Simulation summary

YSi2NbO8 (No. 82)
functional: DFT-PBE
formation enthalpy: -2.79 eV per atom

Sr2RuFeO6 (No. 139)
functional: PBE+U
formation enthalpy: -2.34 eV per atom

Hf2ZrSiO8 (No. 115)
functional: DFT-PBE
formation enthalpy: -2.98 eV per atom

HfTaNb2N4 (No. 166)
functional: DFT-PBEsol
formation enthalpy: -1.38 eV per atom

In6AlGaS8 (No. 38)
functional: DFT-PBE
formation enthalpy: -0.57 eV per atom

HfSnO4 (No. 8)
functional: PW91
remark: doubtful: it includes the strain energy of another functional's geometry
formation enthalpy: -2.51 eV per atom

TaNbN2 (P-6)
functional: PET-OMAD-S (machine-learned potential)
formation enthalpy: -1.31 eV per atom

HfZr2Ni3 (Amm2)
functional: DFT-PBE
formation enthalpy: -0.50 eV per atom

CrSe (P63mc)
functional: PET-OMat-S (machine-learned potential)
formation enthalpy: -0.17 eV per atom

ZrTiS4 (No. 59)
functional: AM05
remark: doubtful: it includes the strain energy of another functional's geometry
formation enthalpy: -1.24 eV per atom

Cu2AlGaS4 (No. 82)
functional: SevenNet-l3i5 (machine-learned potential)
formation enthalpy: -0.71 eV per atom

GeSb2SeTe3 (No. 44)
functional: TPSS
remark: doubtful: it includes the strain energy of another functional's geometry
formation enthalpy: -0.07 eV per atom